Simulation summary

| formula | space group | case | theory | remark | result |
|---|---|---|---|---|---|
| TaMo2C | P6_3/mmc | - | HSE03 | - | density of states within about 0.2 eV of the Fermi level 0.616 states/eV per atom |
| W2SeTe3 | - | neutral Te-on-Se antisite in a sheet, 36-atom cell | r²SCAN | - | density of states within about 0.4 eV of the Fermi level 0.186 states/eV per atom |
| PtPd8As2 | P-1 | neutral missing Pd atom (next to 3 As, 8 Pd and 2 Pt), 33-atom cell, from the pure elements | PBEsol | - | defect formation energy 1.0 eV |
| Nb5Mn(101) | P4/mmm | 9.1 Å film | MACE-MPA-0 (machine-learned potential) | - | surface energy 2.3 J/m2 |
| U2Ni2In(100) | P4/mbm | 3.7 Å film | PBEsol | - | density of states within about 0.2 eV of the Fermi level 2.303 states/eV per atom; spin polarisation near the Fermi level 46.42 %; largest spin moment on one atom 1.303 μB |
| Sn3S2Se4 | - | nanosheet | PBEsol | - | lattice constant a 3.751 Å; lattice constant b 19.43 Å; height between the outermost atoms 3.265 Å |
| BaRh2In | P63/mmc | (10-10) surface, 8.0 Å film | BEEF-vdW | - | work function 3.4 eV |
| fluorite-type AmO2 | - | - | r²SCAN | - | largest spin moment on one atom 4.874 μB |
| BaSr3Bi2S | I4mm | - | r²SCAN | - | calculated band gap 1.0 eV |
| Fr8Hg2As3P | Pm | - | r²SCAN | - | energy of mixing from Fr4HgP2 and Fr4HgAs2 in the R-3m structure 0.417 meV/atom |
| Hf2NbC3 | P-3m1 | neutral Hf vacancy, 24-atom cell | r²SCAN | - | density of states within about 0.4 eV of the Fermi level 0.277 states/eV per atom |
| GaSF | - | nanosheet | AM05 | doubtful | electron affinity 3.2 eV |